tetragonal CuGaAl [P4/nmm, no. 129] by r2SCAN -> Im ε_inter at ħω = 0.5 eV 67, Im ε_inter at ħω = 0.75 eV 34, Im ε_inter at ħω = 1 eV 14, Im ε_inter at ħω = 1.25 eV 9.9, Im ε_inter at ħω = 1.5 eV 9.0, Im ε_inter at ħω = 2 eV 12
Ru5ZnAl6 [Immm] by r2SCAN -> Im ε_inter at ħω = 3 eV 11, Im ε_inter at ħω = 5 eV 6.1
triclinic Cu₆AuAl₂ [P-1, no. 2] by r2SCAN -> Im ε_inter at ħω = 3 eV 11, Im ε_inter at ħω = 5 eV 6.2
hexagonal CaCu₂Si [P6₃/mmc, no. 194] by r2SCAN -> Im ε_inter at ħω = 0.5 eV 16, Im ε_inter at ħω = 0.75 eV 13, Im ε_inter at ħω = 1 eV 8.0, Im ε_inter at ħω = 1.25 eV 9.7, Im ε_inter at ħω = 1.5 eV 16, Im ε_inter at ħω = 2 eV 11
orthorhombic PdAg₃ [Pmmn, no. 59] by r2SCAN -> Im ε_inter at ħω = 3 eV 7.9, Im ε_inter at ħω = 5 eV 4.0
cubic RhIr₃ [Pm-3m, no. 221] by r2SCAN -> Im ε_inter at ħω = 0.5 eV 90, Im ε_inter at ħω = 0.75 eV 64, Im ε_inter at ħω = 1 eV 48, Im ε_inter at ħω = 1.25 eV 42, Im ε_inter at ħω = 1.5 eV 39, Im ε_inter at ħω = 2 eV 37
Sc3Pd3Al2 [P63/mcm] by r2SCAN -> Im ε_inter at ħω = 3 eV 8.8, Im ε_inter at ħω = 5 eV 9.3
monoclinic Ca₅Au₅Zn₂ [C2/m, no. 12] by r2SCAN -> Im ε_inter at ħω = 3 eV 5.6, Im ε_inter at ħω = 5 eV 4.7
monoclinic Ca₂Ni₂In [C2/c, no. 15] by r2SCAN -> Im ε_inter at ħω = 3 eV 8.9, Im ε_inter at ħω = 5 eV 3.1
tetragonal Co₂CrGe [P4/mmm, no. 123] by r2SCAN -> Im ε_inter at ħω = 3 eV 24, Im ε_inter at ħω = 5 eV 11
orthorhombic BaSr₂Ir [Cmcm, no. 63] by r2SCAN+rVV10 -> Im ε_inter at ħω = 0.5 eV 26, Im ε_inter at ħω = 0.75 eV 21, Im ε_inter at ħω = 1 eV 20, Im ε_inter at ħω = 1.25 eV 16, Im ε_inter at ħω = 1.5 eV 15, Im ε_inter at ħω = 2 eV 13
Ti2Ni-type Mg₂Pd by r2SCAN -> Im ε_inter at ħω = 0.5 eV 128, Im ε_inter at ħω = 0.75 eV 56, Im ε_inter at ħω = 1 eV 31, Im ε_inter at ħω = 1.25 eV 17, Im ε_inter at ħω = 1.5 eV 11, Im ε_inter at ħω = 2 eV 9.8
Co2As [P-62m] by r2SCAN -> Im ε_inter at ħω = 0.5 eV 44, Im ε_inter at ħω = 0.75 eV 37, Im ε_inter at ħω = 1 eV 37, Im ε_inter at ħω = 1.25 eV 32, Im ε_inter at ħω = 1.5 eV 29, Im ε_inter at ħω = 2 eV 24
tetragonal La₂Pd₃AuGe₄ [P-4m2, no. 115] by r2SCAN -> Im ε_inter at ħω = 3 eV 8.0, Im ε_inter at ħω = 5 eV 7.5
tetragonal La₂Ir₄Ge₃P [P-4m2, no. 115] by r2SCAN -> Im ε_inter at ħω = 0.5 eV 51, Im ε_inter at ħω = 0.75 eV 46, Im ε_inter at ħω = 1 eV 32, Im ε_inter at ħω = 1.25 eV 30, Im ε_inter at ħω = 1.5 eV 21, Im ε_inter at ħω = 2 eV 15
tetragonal ScTa₂Fe₃ [P4/mmm, no. 123] by r2SCAN -> Im ε_inter at ħω = 0.5 eV 37, Im ε_inter at ħω = 0.75 eV 34, Im ε_inter at ħω = 1 eV 35, Im ε_inter at ħω = 1.25 eV 32, Im ε_inter at ħω = 1.5 eV 27, Im ε_inter at ħω = 2 eV 23
monoclinic Sc₆PdP₂S₃ [C2/m, no. 12] by r2SCAN -> Im ε_inter at ħω = 3 eV 7.4, Im ε_inter at ħω = 5 eV 8.6
monoclinic PdCuGa₆ [C2/m, no. 12] by r2SCAN -> Im ε_inter at ħω = 0.5 eV 70, Im ε_inter at ħω = 0.75 eV 55, Im ε_inter at ħω = 1 eV 37, Im ε_inter at ħω = 1.25 eV 34, Im ε_inter at ħω = 1.5 eV 34, Im ε_inter at ħω = 2 eV 30
tetragonal SrAg₉Zn₂ [I4₁/amd, no. 141] by r2SCAN -> Im ε_inter at ħω = 0.5 eV 195, Im ε_inter at ħω = 0.75 eV 80, Im ε_inter at ħω = 1 eV 37, Im ε_inter at ħω = 1.25 eV 20, Im ε_inter at ħω = 1.5 eV 12, Im ε_inter at ħω = 2 eV 4.8
La12Ru6Bi [Im-3] by r2SCAN -> Im ε_inter at ħω = 3 eV 16, Im ε_inter at ħω = 5 eV 7.1
monoclinic Ba₂PtBi₂ [C2/m, no. 12] by r2SCAN+rVV10 -> Im ε_inter at ħω = 0.5 eV 34, Im ε_inter at ħω = 0.75 eV 25, Im ε_inter at ħω = 1 eV 14, Im ε_inter at ħω = 1.25 eV 9.0, Im ε_inter at ħω = 1.5 eV 8.0, Im ε_inter at ħω = 2 eV 9.8
tetragonal Y₄MgPd₅ [P4/mmm, no. 123] by r2SCAN -> Im ε_inter at ħω = 3 eV 6.3, Im ε_inter at ħω = 5 eV 8.4
monoclinic Sr₃Sc₂HfAs₆ [C2/m, no. 12] by r2SCAN+rVV10 -> Im ε_inter at ħω = 0.5 eV 11, Im ε_inter at ħω = 0.75 eV 20, Im ε_inter at ħω = 1 eV 10, Im ε_inter at ħω = 1.25 eV 8.2, Im ε_inter at ħω = 1.5 eV 11, Im ε_inter at ħω = 2 eV 8.9
MgPtIn4 [I4/mcm] by r2SCAN -> Im ε_inter at ħω = 0.5 eV 106, Im ε_inter at ħω = 0.75 eV 52, Im ε_inter at ħω = 1 eV 35, Im ε_inter at ħω = 1.25 eV 25, Im ε_inter at ħω = 1.5 eV 26, Im ε_inter at ħω = 2 eV 32